Simulation summary

According to optB88-vdW//rev-vdW-DF2, the reaction MoCp(CO)2* → Mo(CO)2* + (Cp)* on Mo(110) (remark: this method puts whole depositions too far uphill) has a reaction energy with each species adsorbed separately of 0.70 eV. At the RPBE//rev-vdW-DF2 level, the decomposition of an adsorbed C6 chain to adsorbed CCCC and adsorbed C2 on aluminum-terminated Al3Ta(110) (chain-C6: a chain of bare carbon atoms) (remark: not checked against measurements) shows a reaction energy with each species adsorbed separately of 0.61 eV. According to r2SCAN+rVV10, the reaction HexSH → C6H13S* + H* (by C-H scission; HexSH = hexanethiol) on bare ruthenium(0001) (slab cell with a surface area of 1.01 nm²) (remark: not checked against measurements) has a reaction energy with the products still adsorbed and the surface annealed, referenced to the separated reactants of -2.64 eV. At the optB88-vdW//rev-vdW-DF2 level, the reaction SiH4* + Cl* → SiH3* + HCl* on Si-terminated TaSi2(10-12) (remark: not checked against measurements) shows a reaction energy with each species adsorbed separately of 0.91 eV. According to rev-vdW-DF2, the CH2CCC* fragmentation step giving CH2C* + C2* on a NiSi(111) slab with an Ni/Si mixed termination (remark: not checked against measurements) has a reaction energy with each species adsorbed separately of 0.51 eV. At the r2SCAN on r2SCAN+rVV10 geometries level, the reaction Hf-N + H2O → Hf-OH + H-N of one molecule with one Hf-N bond in Hf2Si2O5N2 glass (single site chosen for low TS energy, bond length: 2.01 Å, attacked Hf coordination: 3 O + 2 N, leaving N coordination: 4 Hf, angles to the bond at that N: 96°, 103°, 151°) (remark: the same calculation in r2SCAN+rVV10 missed its lab check on reaction energies; a learned potential made the glass; other bonds change too; the search is unsure in glasses with a metal; the attacked bond doesn't fully break) shows a ΔEr with respect to the isolated gas molecule and the empty glass host (exothermic if < 0) of -1.43 eV. At the rev-vdW-DF2//r2SCAN+rVV10 level, the reaction [C5H7O2]* + Ru(tmm)(CO)3 → [C5H7O2]Ru(tmm)(CO)2* + CO (Ru(tmm)(CO)3 = tricarbonyl(trimethylenemethane)ruthenium) at a full inhibitor layer of acetylacetone (enol) (bound by Hacac + OH* → C5H7O2* + H2O; 2.8 per nm²) on Cu2O(100) slab with 5.6 bridge-bonded OH per nm² (native Cu oxide model) (slab cell with a surface area of 1.43 nm²) (remark: not checked against measurements) shows a ΔE, separated reactants → adsorbed products of 1.07 eV. According to rev-vdW-DF2//r2SCAN+rVV10, the reaction O-SiCl3* + NH3 → O-SiCl2(NH2)* + HCl (co-reactant's ligand exchange; following O-H* + SiCl4 → O-SiCl3* + HCl; the grafted Si is bonded to one O of the surface) on OH-terminated α-cristobalite SiO2(101), 4.9 single SiOH/nm² (lateral cell area of 1.63 nm²) (remark: not checked against measurements) has a reaction energy ΔE, separated reactants → separated products of 0.03 eV, an E(separated products, best site found) − E(separated reactants) of -0.06 eV, a reaction energy ΔE, separated reactants → adsorbed products (before desorption) of -0.46 eV and a ΔE_des of the gaseous product of 0.50 eV. According to RPBE//rev-vdW-DF2, the reaction Ir(cod)* → Ir(cyclo[CCH2CH2CHCHCH2CH2CH])* + H* on Ir(111) (cod: 1,5-cyclooctadiene) (remark: this method puts whole depositions too far uphill) has a reaction energy with each species adsorbed separately of 0.31 eV. According to rev-vdW-DF2, the reaction CH3NCCH2* → CH3N* + CH2C* on Ru/Si-terminated CsCl-type RuSi(110) (remark: not checked against measurements) has a reaction energy with each species adsorbed separately of -0.50 eV. At the optB88-vdW//rev-vdW-DF2 level, CH2CC* → CHCC* + H* on the Sc/Si-terminated ScSi(010) surface (lattice constants c < a < b) (remark: not checked against measurements; the program warned about an electronic state) shows a reaction energy with each species adsorbed separately of 0.17 eV. According to r2SCAN+rVV10//rev-vdW-DF2, the reaction MoO2Br* → MoOBr* + O* on Si-terminated Mo3Si(110) (remark: this method puts whole depositions too far uphill) has a reaction energy with each species adsorbed separately of 0.15 eV. According to ωB97M-V//r2SCAN+rVV10 with a CCSD(T) cluster correction, the reaction N-H* + PH3 → N-PH2* + H2 on amorphous Si3N4 with 4.3 NH2 and 4.3 NH per nm² (1.16 nm² cell) (remark: not checked against measurements; its edge-sharing tetrahedra may be unusually reactive; one patch of a glass that a learned potential made; the slab has a lower form) has a ΔE, separated reactants → adsorbed products of 0.17 eV, an overall reaction energy, separated reactants to separated products of 0.28 eV and a gaseous product desorption energy of 0.11 eV. According to optB88-vdW//rev-vdW-DF2, the H-transfer step from adsorbed CH2F2 to the Rh(111) surface, CH2F2* → CHF2* + H* (remark: not checked against measurements) has a reaction energy with each species adsorbed separately of -0.17 eV. At the rev-vdW-DF2//r2SCAN+rVV10 level, the reaction Mo(CO)6 → Mo(CO)5* + CO on amorphous Ta2O5 with 4.7 OH/nm² (slab cell with a surface area of 1.27 nm²) (remark: not checked against measurements; one patch of a glass that a learned potential made; the slab has a lower form) shows a ΔE, separated reactants → adsorbed products of 0.05 eV, an overall reaction energy, separated reactants to separated products of 0.31 eV and a gaseous product desorption energy of 0.26 eV. According to r2SCAN+rVV10//rev-vdW-DF2, the reaction TiCl4* + Si* → TiCl3* + SiCl* on Si-terminated C54-TiSi2(111) (remark: this method puts whole depositions too far uphill; the surface itself rearranges) has a reaction energy with each species adsorbed separately of -0.05 eV. At the optB88-vdW//rev-vdW-DF2 level, Al(CH3)2ClF* → Al(CH3)2F* + Cl* on Al/Rh-terminated RhAl(110) (remark: this method puts whole depositions too far uphill) shows a reaction energy with each species adsorbed separately of -0.22 eV. According to r2SCAN+rVV10, the reaction MoO2Cl2 → MoO2Cl* + Cl* on bare tungsten(110) (slab cell with a surface area of 1.13 nm²) (remark: not checked against measurements) has a reaction energy with the products still adsorbed and the surface annealed, referenced to the separated reactants of -5.53 eV. At the rev-vdW-DF2 level, the reaction SiH2Cl* → SiHCl* + H* on Mo/Si-terminated tetragonal MoSi2(110) (remark: not checked against measurements) shows a reaction energy with each species adsorbed separately of -0.11 eV. According to optB88-vdW//rev-vdW-DF2, the reaction Ta((CH3)3CN)(N(CH3)2)2(NH)* → Ta((CH3)3CN)(N(CH3)2)2N* + H* on N-terminated ε-TaN(10-11) (remark: this method puts whole depositions too far uphill) has a reaction energy with each species adsorbed separately of -0.96 eV. According to RPBE//r2SCAN+rVV10, the etch step CH3Cl(g) → CH3 (on 3 Re) + Cl (on 3 Re) (CH3Cl breaking its C-Cl bond) on adsorbate-free Re(0001) (A = 1.05 nm² per surface cell) (remark: not checked against measurements) has an energy of the product relative to the separated reactants of -1.61 eV. At the r2SCAN+rVV10//rev-vdW-DF2 level, the reaction AlH3I* + Cu* → AlH2I* + CuH* on Cu(111) (remark: this method puts whole depositions too far uphill; a bond is so stretched that an adsorbate may be little more than its pieces) shows a reaction energy with each species adsorbed separately of -0.04 eV. According to RPBE//rev-vdW-DF2, surface decomposition of AlFI* to AlF* + I* on the Al termination of Al3Ti(110) (remark: this method puts whole depositions too far uphill) has a reaction energy with each species adsorbed separately of 0.23 eV. At the optB88-vdW//rev-vdW-DF2 level, the reaction SiH3Cl* → SiH2Cl* + H* on Si-terminated CoSi2(111) precovered with 5.4 SiCl per nm² (lateral cell area: 1.12 nm²) (remark: not checked against measurements) shows a reaction energy with each species adsorbed separately of -0.39 eV.